Crystal & Symmetry & Theory & Result \\
\hline
BiW$_2$O$_6$ & P4/mmm, #123 & r2SCAN & density 9.34 g/cm³; energy above competing phases 267 meV/atom; cohesive energy 5.71 eV/atom; states at Fermi level 0.35 per eV per atom \\
YMoB4 & Cmmm & r2SCAN & density 5.96 g/cm³; cohesive energy 6.42 eV/atom; states at Fermi level 0.05 per eV per atom \\
RbNaSiO3 & P21 & r²SCAN+rVV10 & density 3.56 g/cm³; cohesive energy 5.11 eV/atom \\
Bi$_2$GeI$_2$ & R-3m, #166 & rev-vdW-DF2 & density 6.70 g/cm³; energy above competing phases 78 meV/atom; states at Fermi level 0.00 per eV per atom \\
HfNb$_2$H$_4$ & I4$_1$/a, #88 & r2SCAN & density 9.10 g/cm³; energy above competing phases 63 meV/atom; cohesive energy 4.41 eV/atom; states at Fermi level 0.38 per eV per atom \\
Ba2MgCl6 & I4/mmm & r²SCAN+rVV10 & density 3.64 g/cm³; cohesive energy 4.28 eV/atom \\
SrMg$_4$P & Cmcm, #63 & r2SCAN & density 2.56 g/cm³; energy above competing phases 115 meV/atom; cohesive energy 2.41 eV/atom; states at Fermi level 0.39 per eV per atom \\
Pd$_3$Be & P4/mmm, #123 & r2SCAN & density 10.47 g/cm³; energy above competing phases -16 meV/atom; cohesive energy 4.41 eV/atom; states at Fermi level 0.40 per eV per atom \\
niobium dioxide bromide & Ama2, #40 & r²SCAN+D4 & density 4.84 g/cm³; energy above competing phases -9 meV/atom \\
cesium tetraiodogallate & I-4, #82 & PBEsol & density 4.52 g/cm³ \\
LaNi$_2$ZnAl$_4$ & Immm, #71 & PBEsol & density 5.39 g/cm³; states at Fermi level 0.39 per eV per atom \\
TbAs & Fm-3m & r²SCAN+rVV10 & density 7.91 g/cm³; energy above competing phases -293 meV/atom; states at Fermi level 0.09 per eV per atom \\